Computed values

formula	symmetry	system	method	remark	result
GeAs5Te9	Cm	widely separated impurity pair	rVV10	-	cell parameter a 14.63 Å; unit cell dimension b 12.28 Å; lattice parameter c 10.20 Å; d_min(Ge–Ge) 6.205 Å
InAlO3	R32	nitrogen-for-oxygen substitution (N_{O}) (next to 2 Al and 2 In), 16.7% N doping	PBEsol	-	cell parameter a 5.220 Å; lattice parameter c 13.57 Å; ⟨d_NN⟩ (dopant site, 4-fold coordination) 2.062 Å; relative change in mean atomic volume 1.701 %
Be4TeO7	F-43m	gallium-for-beryllium substitution (Ga_{Be}), site fraction 1/16	PBE	-	cell parameter a 7.755 Å; ⟨d_NN⟩ (dopant site, 4-fold coordination) 1.821 Å; relative change in mean atomic volume 3.790 %
Fe2SSe	P4/nmm	biaxially strained by +1.5% in the (001) plane	rev-vdW-DF2	doubtful	cell parameter a 3.654 Å; lattice parameter c 10.30 Å
InGaN2	Cm	Cd substituting for Ga (site 1 of 3), 11.1% Cd	PBEsol	-	cell parameter a 12.47 Å; unit cell dimension b 3.374 Å; lattice parameter c 8.033 Å; ⟨d_NN⟩ (dopant site, 4-fold coordination) 2.217 Å; relative change in mean atomic volume 1.800 %
LiCl	R-3m	biaxially strained by +1% in the (111) plane	PBEsol	-	cell parameter a 3.614 Å; lattice parameter c 8.763 Å
anatase TiO2	-	nitrogen-for-oxygen substitution (N_{O}), (001)-oriented, in-plane biaxial strain of +2.4%, 1 of 20 sites doped	PBE	-	cell parameter a 3.894 Å; lattice parameter c 9.411 Å; ⟨d_NN⟩ (dopant site, 3-fold coordination) 2.018 Å; relative change in mean atomic volume 0.260 %
HfZrSi2O8	I-4m2	antimony-for-silicon substitution (Sb_{Si}) (site 1 of 2), site fraction 1/6	PBEsol	-	cell parameter a 6.608 Å; lattice parameter c 6.099 Å; ⟨d_NN⟩ (dopant site, 4-fold coordination) 1.942 Å; relative change in mean atomic volume 2.635 %